wurtzite GaN, fluorine on the nitrogen site, charge +1, spin 1/2, about Cs symmetry, nucleus: Ga with 4 N at 1.94 to 1.95 Å, 3.13 Å from the atom with the most spin, mean of 2 alike; DD-PBE0 on HSE06 geometries (remark: this charge is never the stable one); quadrupole coupling eQVzz/h of ⁶⁹Ga: -3.32 MHz; net spin on the atom (in its Voronoi cell): 0.009 electrons
β-Ga2O3, vacancy–nitrogen complex (Va_O–N_O), charge +2, spin 1/2, on the O site with 4 Ga at a mean 2.01 Å and the O site with 3 Ga at a mean 1.87 Å, about C1 symmetry, nucleus: Ga with 4 O at 1.83 to 1.87 Å, 3.33 Å from the atom with the most spin; PBEsol on HSE06 geometries; quadrupole coupling eQVzz/h of ⁶⁹Ga: -16.5 MHz; net spin on the atom (in its Voronoi cell): -0.001 electrons